DFT results

Pt2AuIn3Sn3 [#156] was studied in r2SCAN+rVV10, where its median-to-maximum ratio of the plasma frequencies along the three principal axes equals 1, its α_sol (flat surface) equals 36 %, its light transmittance τv of a layer of thickness 10 nm under daylight illumination equals 17 %, its −Re(ε)/Im(ε) at a wavelength of 633 nm equals 0.00, its optical reflectance for 633 nm light equals 54 % and its polarization contrast in reflectance at 633 nm equals 2 points.

CuBS2 [#161] was studied in DFT (r2SCAN), where its shear modulus G equals 16 GPa and its elastic modulus equals 43 GPa.

RbGaTe2 [#12] was studied in r2SCAN+rVV10, where its bulk modulus B equals 15 GPa.

BeB4 [#229] was studied in DFT (r2SCAN), where its median-to-maximum ratio of the plasma frequencies along the three principal axes equals 1, its α_sol (flat surface) equals 24 %, its light transmittance τv of a layer of thickness 10 nm under daylight illumination equals 22 %, its −Re(ε)/Im(ε) at a wavelength of 350 nm equals 0.24, its optical reflectance for 350 nm light equals 59 % and its polarization contrast in reflectance at 350 nm equals 0 points.

Within hybrid DFT (HSE06), IrZnIn2 [#136] is found to have a calculated direct band gap of 0.79 eV.

Ba4ZrTi2SnO12 [#186] was studied in hybrid DFT (HSE06), where its net magnetic moment μ equals 0.00 μB/atom.

Within r2SCAN+rVV10, TaSb3O8 [#2] is found to have an average volume per atom of 13.0 Å3/atom.

Within r2SCAN+rVV10, BaSrPH [#14] is found to have a bulk modulus B of 35 GPa.

Ti3Si2N6 [#164] was studied in DFT (r2SCAN), where its CIELAB L* equals 39, its CIELAB a* equals 21, its b* color value (+ yellow, − blue) equals -19 and its smallest eigenvalue of the plasma frequency tensor equals 0.12 eV.

ZnBeO2 [Pna21] was studied in DFT (r2SCAN), where its bulk modulus B equals 183 GPa.

Tl2SiTe3 [#62] was studied in r2SCAN+rVV10, where its net magnetic moment μ equals 0.00 μB/atom.

Within an optimally tuned hybrid with spin-orbit coupling, LuCuO2 [#194] is found to have a calculated band gap of 4.61 eV.

Within r2SCAN+D4, the SiTe (010) surface [#36] is found to have an ionization energy of 4.67 eV.

BaSr3Sc2Ga2O10 [#1] was studied in Slack's formula on r2SCAN's elastic constants, where its Slack-model lattice thermal conductivity κL at 300 K equals 6.3 W/(m·K).

Within DFT (r2SCAN), Cs2NaAs3O9 [#198] is found to have a shear modulus G of 12 GPa and an elastic modulus of 28 GPa.

CuIn7Se10 [#1] (temperature: 300) was studied in Boltzmann equation in PET-MAD, on a structure that the potential relaxed and DFT didn't, where its MLIP-BTE fraction of phonon thermal conductivity arising from intermode tunneling at 300 K equals 7.90 %, its fraction of the scattering of heat-carrying phonons arising from four-phonon (4ph) processes at 300 K in a Boltzmann transport calculation with a machine learning interatomic potential (MLIP) equals 14.1 %, its phonon mean free path at 50% cumulative lattice thermal conductivity at 300 K (BTE, machine-learning potential) equals 62.6 nm, its phonon thermal conductivity along a at 300 K from the BTE with MLIP force constants equals 1.33 W/(m·K), its phononic thermal conductivity κph parallel to the crystallographic b axis at 300 K from the BTE with a machine learning potential (MLP) equals 1.02 W/(m·K) and its c-axis phonon thermal conductivity κph at T = 300 K (Boltzmann transport equation, MLFF) equals 1.18 W/(m·K).